DFT results

compound, symmetry, system, method, remark, result
Heusler Pd2ScAl, Fm-3m, "averaged over orientations, single crystal with fully diffuse surfaces", r²SCAN + a Boltzmann size-effect model, not checked against measurements; its bulk resistivity comes from a calculation that missed its lab check; the lattice has imaginary phonons at 295 K in one or more functionals, thin-film resistivity at 295 K and 5 nm thickness 32.0 μΩ-cm; thin-film resistivity at 295 K and 10 nm thickness 26.3 μΩ-cm; thin-film resistivity at 295 K and 20 nm thickness 23.5 μΩ-cm; thin-film resistivity at 295 K and 50 nm thickness 21.9 μΩ-cm
tetragonal AgPt5Si, P4/mmm, "averaged over orientations, single crystal with fully diffuse surfaces", RPBE + a Boltzmann size-effect model, not checked against measurements; its bulk resistivity comes from a calculation that missed its lab check, thin-film resistivity at 295 K and 5 nm thickness 24.4 μΩ-cm; thin-film resistivity at 295 K and 10 nm thickness 19.9 μΩ-cm; thin-film resistivity at 295 K and 20 nm thickness 17.5 μΩ-cm; thin-film resistivity at 295 K and 50 nm thickness 16.1 μΩ-cm
hexagonal Re2C, P63/mmc, "(0001) top surface, current along [11-20], single crystal with fully diffuse surfaces", r²SCAN + a Boltzmann size-effect model, not checked against measurements; its bulk resistivity comes from a calculation that missed its lab check, thin-film resistivity at 295 K and 5 nm thickness 26.5 μΩ-cm; thin-film resistivity at 295 K and 10 nm thickness 18.8 μΩ-cm; thin-film resistivity at 295 K and 20 nm thickness 14.8 μΩ-cm
alpha-MoSi2, I4/mmm, "(001) top surface, current in that plane and perpendicular to [100], single crystal with fully diffuse surfaces", r²SCAN + a Boltzmann size-effect model, not checked against measurements; its bulk resistivity comes from a calculation that missed its lab check, thin-film resistivity at 295 K and 5 nm thickness 31.5 μΩ-cm; thin-film resistivity at 295 K and 10 nm thickness 26.3 μΩ-cm; thin-film resistivity at 295 K and 20 nm thickness 23.0 μΩ-cm
Pd2Be, I4/mmm, "averaged over orientations, single crystal with fully diffuse surfaces", PBEsol + a Boltzmann size-effect model, not checked against measurements; its bulk resistivity comes from a calculation that missed its lab check, thin-film resistivity at 295 K and 5 nm thickness 11.7 μΩ-cm; thin-film resistivity at 295 K and 10 nm thickness 8.03 μΩ-cm; thin-film resistivity at 295 K and 20 nm thickness 5.96 μΩ-cm; thin-film resistivity at 295 K and 50 nm thickness 4.59 μΩ-cm
cubic Cr2Ti, Fd-3m, "(110) top surface, current along [1-10], single crystal with fully diffuse surfaces", r²SCAN + a Boltzmann size-effect model, not checked against measurements; its bulk resistivity comes from a calculation that missed its lab check, thin-film resistivity at 295 K and 5 nm thickness 26.1 μΩ-cm; thin-film resistivity at 295 K and 10 nm thickness 20.2 μΩ-cm; thin-film resistivity at 295 K and 20 nm thickness 17.0 μΩ-cm
hexagonal IrLi, P-6m2, "averaged over orientations, single crystal with fully diffuse surfaces", RPBE + a Boltzmann size-effect model, not checked against measurements; its bulk resistivity comes from a calculation that missed its lab check, thin-film resistivity at 295 K and 5 nm thickness 892 μΩ-cm; thin-film resistivity at 295 K and 10 nm thickness 649 μΩ-cm; thin-film resistivity at 295 K and 20 nm thickness 521 μΩ-cm; thin-film resistivity at 295 K and 50 nm thickness 447 μΩ-cm
MgAlSi, Pnma, "(011) top surface, current along [100], single crystal with fully diffuse surfaces", r²SCAN + a Boltzmann size-effect model, not checked against measurements; its bulk resistivity comes from a calculation that missed its lab check, thin-film resistivity at 295 K and 5 nm thickness 81.8 μΩ-cm; thin-film resistivity at 295 K and 10 nm thickness 59.9 μΩ-cm; thin-film resistivity at 295 K and 20 nm thickness 47.9 μΩ-cm
L12 Rh3Zr, -, "(111) top surface, current along [10-1], single crystal with fully diffuse surfaces", r²SCAN + a Boltzmann size-effect model, not checked against measurements; its bulk resistivity comes from a calculation that missed its lab check, thin-film resistivity at 295 K and 5 nm thickness 20.2 μΩ-cm; thin-film resistivity at 295 K and 10 nm thickness 16.0 μΩ-cm; thin-film resistivity at 295 K and 20 nm thickness 13.8 μΩ-cm
NiSi2, Fm-3m, "(111) top surface, current in that plane and perpendicular to [10-1], single crystal with fully diffuse surfaces", r²SCAN + a Boltzmann size-effect model, not checked against measurements; its bulk resistivity comes from a calculation that missed its lab check, thin-film resistivity at 295 K and 5 nm thickness 28.6 μΩ-cm; thin-film resistivity at 295 K and 10 nm thickness 20.2 μΩ-cm; thin-film resistivity at 295 K and 20 nm thickness 15.7 μΩ-cm
CuS2, Pnnm, "(110) top surface, current along [001], single crystal with fully diffuse surfaces", r²SCAN + a Boltzmann size-effect model, not checked against measurements; its bulk resistivity comes from a calculation that missed its lab check, thin-film resistivity at 295 K and 5 nm thickness 38.4 μΩ-cm; thin-film resistivity at 295 K and 10 nm thickness 31.1 μΩ-cm; thin-film resistivity at 295 K and 20 nm thickness 27.4 μΩ-cm
B27-TiB, -, "(010) top surface, current along [001], single crystal with fully diffuse surfaces", r²SCAN + a Boltzmann size-effect model, not checked against measurements; its bulk resistivity comes from a calculation that missed its lab check, thin-film resistivity at 295 K and 5 nm thickness 44.0 μΩ-cm; thin-film resistivity at 295 K and 10 nm thickness 32.5 μΩ-cm; thin-film resistivity at 295 K and 20 nm thickness 26.8 μΩ-cm